{"compound": "baddeleyite-type hafnia", "system": "Tc incorporated on the Hf sublattice, total magnetic moment 3 μB for q = 0 and 2 μB for q = -1", "method": "DD-r²SCAN", "(0/-) thermodynamic transition level above the valence band edge [eV]": 4.41, "(0/-) thermodynamic transition level below the conduction band edge [eV]": 2.17}
{"compound": "Rh(C2H4)Cp adsorbed on Rh(211)", "method": "rev-vdW-DF2", "net adsorbate charge (Bader partitioning of the electron density) [e]": -0.04, "work function shift on adsorption at 1 adsorbate per 1.07 nm² [eV]": -0.92, "highest harmonic vibrational frequency of the adsorbate [1/cm]": 3103}
{"compound": "the reaction SiHOC(CH3)(CHC(CH3)(O))* → SiOC(CH3)(CHC(CH3)(O))* + H* on Mo(111)", "method": "optB88-vdW//rev-vdW-DF2", "remark": "the same calculation in rev-vdW-DF2 missed its lab check; the barrier may be far too high, as the path may not begin at the reactant's lowest pose", "transition-state energy relative to the adsorbed reactant [eV]": 0.36}
{"compound": "tetragonal P42/nmc phase of ZrO2 with Ta substituting on 12.5% of the cation sublattice, charge-balanced by vacancies on 3.12% of the cation sites", "system": "zero pressure, one Zr27Ta4O64 SQS", "method": "DFT (r2SCAN)", "remark": "the same calculation in r2SCAN+rVV10 missed its lab check; the tetragonal cell is distorted, and is tetragonal only on average", "mean static relative permittivity at constant strain": 41.1, "smallest principal value of εr^S (static)": 22.8, "second-largest principal static permittivity at constant strain": 43.3, "largest eigenvalue of the static dielectric tensor at fixed strain": 57.1}
{"compound": "isolated Zn⁰–Pb⁰ atom pair", "system": "lowest state found, φ defined by V(r) = (Z_1Z_2e²/4πε_0r)φ(r)", "method": "scalar-relativistic r²SCAN", "remark": "not checked against measurements; lacks spin-orbit coupling, which matters here", "screening function φ(1.8 Å)": 0.000271, "screening function φ(2 Å)": 9.11e-05, "screening function φ(2.2 Å)": 1.55e-06, "screening function φ(2.4 Å)": -3.96e-05}
{"compound": "Ta(C2H5)F4(a) + H(a) → TaF4(a) + C2H6(a) on Al3Ta(110) (Al-terminated)", "method": "r²SCAN+rVV10//rev-vdW-DF2", "remark": "this method puts whole depositions too far uphill", "ΔE_rxn (species adsorbed separately) [eV]": -0.52}
{"compound": "a shorted capacitor of wurtzite AlN (0001) between N-ended NbN(111) electrodes", "system": "8 cation planes thick, rock-salt NbN strained to fit the film, abrupt single-domain model", "method": "r²SCAN+rVV10", "remark": "not checked against measurements; an electrode reconstructed", "Ez in the film (+z along the out-of-plane polarization) [MV/cm]": -5.8}
{"compound": "gas-phase dissociative electron attachment e⁻ + GeCp(OH) → Ge(OH)⁻ + Cp", "method": "r²SCAN-D4//ωB97X-D3(BJ)", "remark": "not checked against measurements", "thermochemical onset at 0 K [eV]": 2.01}
{"compound": "amorphous indium-zinc oxide (1:1 In:Zn)", "system": "O atom (bonded to 2 In and 1 Zn at 2.01 to 2.24 Å), non-defective cell, melt-quench realization 1", "method": "DFT (r2SCAN)", "remark": "such values missed their lab check; a learned potential made the glass", "oxygen-17 quadrupolar coupling C_Q [MHz]": 1.55, "EFG asymmetry parameter η": 0.32}
{"compound": "lone bismuth atom on a free-standing one-layer GaSe membrane with one missing Se atom in the top face", "system": "binding site reached from above, in-plane periodic sheet, 63 atoms per cell excluding the adatom", "method": "HSE06+rVV10 on r²SCAN+rVV10 geometries", "HOMO energy referenced to vacuum at the atom-bearing face [eV]": -5.98, "absolute LUMO level on the vacuum scale, atom side [eV]": -5.14}
{"compound": "tetragonal Nb5Ge3", "space_group": "I4/mcm", "system": "geometry optimized at the r²SCAN level", "method": "PBEsol + Boltzmann transport with a constant mean free path", "remark": "not checked against measurements", "orbital magnetoresistance with the field perpendicular to the current (three-axis average, field × mean free path = 100 T nm) [%]": 4.2, "orbital magnetoresistance with the field perpendicular to the current (three-axis average, field × mean free path = 1000 T nm) [%]": 67, "orbital contribution to the longitudinal magnetoresistance at Bλ = 100 T nm, averaged over x, y and z [%]": 1.5, "orbital contribution to the longitudinal magnetoresistance at Bλ = 1000 T nm, averaged over x, y and z [%]": 23}
{"compound": "transition state of the gas-phase abstraction Ru(EtCp)(dmpd) + CH3 → Ru(cyclo[C(CHCH3)CHCHCHCH])(dmpd) + CH4", "system": "doublet path; dmpd: 2,4-dimethylpentadienyl", "method": "ωB97X-D3(BJ)", "magnitude of the imaginary wavenumber [1/cm]": 1745, "net charge of the first reactant fragment from Hirshfeld population analysis [e]": 0.02, "net spin population on the first reactant fragment": 0.47}
{"compound": "the third transition state in the aqueous cleavage of the Si-N bond of SiH3-NHSiH3 (a cluster model of hydrogen-rich nitride or polysilazane) by water", "system": "3 further explicit waters, in pure water, associative path; at this point: Si-N breaks and Si-O breaks", "method": "B3LYP-D4/C-PCM", "remark": "a structure keeps a stray imaginary mode", "internuclear distance of the scissile Si–N bond to the leaving group [Å]": 1.911, "magnitude of the imaginary wavenumber [1/cm]": 90}
{"compound": "cubic In2RuLi", "space_group": "Fm-3m", "method": "r²SCAN + spin-orbit coupling", "remark": "not checked against measurements", "ρλ at constant λ [×10⁻¹⁶ Ω m²]": 10.0}
{"compound": "a-InGaZnO4 at a low density of 5.24 g/cm³", "system": "O atom (bonded to 1 In and 2 Ga at 1.83 to 2.07 Å), non-defective cell, melt-quench realization 4", "method": "HSE06 on r²SCAN geometries", "remark": "such values missed their lab check; a learned potential made the glass", "oxygen-17 quadrupolar coupling C_Q [MHz]": 4.93}
{"compound": "the reaction cyclo[CH2CH2CH2CH2CH2CH2]* → cyclo[CH2CH2CH2CH2CH2CH]* + H* on Ru(0001)", "method": "optB88-vdW//rev-vdW-DF2", "remark": "the same calculation in rev-vdW-DF2 missed its lab check", "transition-state energy relative to the adsorbed reactant [eV]": 0.79, "transition-state energy referenced to the vapor-phase reactant [eV]": 0.00}
{"compound": "gas-phase dissociative ionization e⁻ + IrCp(CO)(PH3) → Ir(CO)(PH3)⁺ + Cp + 2 e⁻", "method": "r²SCAN-D4//ωB97X-D3(BJ)", "remark": "not checked against measurements", "thermochemical onset at 0 K [eV]": 11.44}
{"compound": "NH2/NH-terminated β-Si3N4(0001) with 6.0 NH2 nm⁻² and 6.0 NH nm⁻²", "system": "S atom (bonded to N and Si of the surface; accepting an H bond from N) of reacted atomic S (turned into H2NS (with NH2 from the slab, on Si)), adsorbate coverage of 0.67 per nm²", "method": "HSE06 ΔSCF on r²SCAN+rVV10 geometries", "remark": "its lab check passed, but had no case like this; other products may be lower", "S 2p3/2 binding energy (referenced to the vacuum level of the adsorbate-free surface, calibrated to one measured line) [eV]": 166.84}
{"compound": "BSG (Si30B8O72, B:Si = 4:15)", "system": "reaction Si-O + H2O → Si-OH + H-O of one molecule with one Si-O bond, one site chosen for a low-lying TS, d(Si–O) = 1.62 Å, ∠Si–O–Si = 149°, 4 O on the attacked Si, 2 Si on the leaving O", "method": "r²SCAN+rVV10", "remark": "this method missed its lab check on reaction energies; the glass is a bond-switching model", "reaction free energy ΔG (T = 25 °C, p = 1 bar for each gas) [eV]": 0.11, "reaction free energy ΔG (T = 400 °C, p = 1 bar for each gas) [eV]": 0.69, "reaction free energy ΔG (T = 900 °C, p = 1 bar for each gas) [eV]": 1.42}
{"compound": "gas-phase dissociative ionization e⁻ + InBr3(thf) → InBr3 + THF⁺ + 2 e⁻", "system": "thf: tetrahydrofuran", "method": "PBE0-D3(BJ)//ωB97X-D3(BJ)", "remark": "not checked against measurements", "thermochemical onset at 0 K [eV]": 10.09}
{"compound": "anatase phase of TiO2", "system": "(101) epitaxial film at a biaxial misfit strain of -3%, C2/m phase", "method": "r²SCAN+rVV10", "remark": "not checked against measurements", "average Ti–ligand bond length [Å]": 1.927, "shortest Ti–X bond (X = any bonded atom) [Å]": 1.881, "effective coordination number of Ti": 5.9, "largest titanium shift from the ideal position [Å]": 0.10, "largest oxygen shift from the ideal position [Å]": 0.12}
{"compound": "Al–Cl bond cleavage in Al(CH3CH(CH2)CH3)3Cl* to give Al(CH3CH(CH2)CH3)3* and Cl* on the Al-terminated (100) surface of RuAl", "method": "rev-vdW-DF2", "transition-state Al–Cl bond length for the bond being broken [Å]": 3.53, "magnitude of the imaginary vibrational wavenumber at the saddle point, slab kept rigid [1/cm]": 38, "net adsorbate charge at the transition state from Bader analysis [e]": -1.05, "zero-point energy contribution to the forward activation barrier [eV]": 0.01}
{"compound": "Zn on B's site beside a vacancy of N in free-standing monolayer h-BN", "method": "r²SCAN+rVV10", "remark": "the conduction band edge is a weakly bound state; such values missed their lab check", "(0/-) thermodynamic transition level below the conduction band edge [eV]": 0.98}
{"compound": "amorphous InGaZnO_x (In/Ga/Zn molar ratio 1/3/2)", "system": "Ga atom (bonded to 5 O; 3.14 Å from the defect) at interstitial H (charge +1; as a hydroxyl; nearest metals Zn at 2.4 Å, In at 2.5 Å, In at 2.8 Å, Ga at 2.9 Å and Zn at 2.9 Å)", "method": "HSE06 on r²SCAN geometries", "remark": "such values missed their lab check; a learned potential made the glass; the sign means little, as η is near 1", "⁷¹Ga NMR quadrupolar coupling parameter C_Q [MHz]": -20.0}